## BaFe2HfO6 in R3
PET-OMat-S+D3(BJ) (machine-learned potential) results
elastic stiffness coefficient c44: 45.13 GPa
Poisson's ratio ν_H in the Hill approximation: 0.295
polycrystalline longitudinal elastic wave velocity v_l: 5.511 km/s
polycrystalline transverse sound velocity: 2.972 km/s
Debye temperature Θ_D from the average sound velocity: 424.5 K

## Li2CaSrH6 in P4/mmm
PET-OMat-S (machine-learned potential) results
elastic stiffness coefficient c44: 47.47 GPa

## sulfur diiodide (SI₂) in P4₂/mnm, no. 136
DFT (LDA) results
elastic stiffness coefficient c44: -0.12 GPa

## InGa₂AlO₆ in R3, no. 146
MACE-MPA-0+D3(BJ) (machine-learned potential) results
elastic stiffness coefficient c44: 80.30 GPa
Poisson's ratio ν_H in the Hill approximation: 0.299
polycrystalline longitudinal elastic wave velocity v_l: 7.142 km/s
polycrystalline transverse sound velocity: 3.821 km/s
Debye temperature Θ_D from the average sound velocity: 586.8 K

## Cd2Mn3O5 in I4/mmm
MACE-MPA-0 (machine-learned potential) results
elastic stiffness coefficient c44: 59.13 GPa

## Ti₃HfCN₃ in R3m, no. 160
PET-MAD-S 1.6 (machine-learned potential) results
elastic stiffness coefficient c44: 184.1 GPa

## ordered In₀.₅Ga₀.₅Se in P-3m1, no. 164
PET-OMAD-S+D3(BJ) (machine-learned potential) results
elastic stiffness coefficient c44: 11.75 GPa
Poisson's ratio ν_H in the Hill approximation: 0.282

## Bi2RuFeO6 in R3
PET-OMat-S (machine-learned potential) results
elastic stiffness coefficient c44: 36.35 GPa